the (10-10) intermetallic RuIr surface [P-3m1] (film thickness 7.0 Å) was studied in WC, where its density of states within about 0.2 eV of the Fermi level equals 1.224 states/eV per atom. Ba_Sr in strontium oxide SrO2 [Cmcm] (Ba doping level: 6.25%) was studied in DFT-r2SCAN, where its calculated widest gap near the Fermi level equals 3.002 eV and its calculated gap between filled and empty levels equals 3.002 eV.